DFT results

The germanium-hydrogen pair ($\mathrm{Ge_{Si}}$–$\mathrm{H_{i}}$) in c-silicon (charge +1, nearly C3v symmetry, atom: the defect's H, with 1 Si and 1 Ge as neighbours) was studied in r2SCAN meta-GGA (remark: the structure may be metastable in r2SCAN), where its Si–H–Ge bond angle equals 178 °.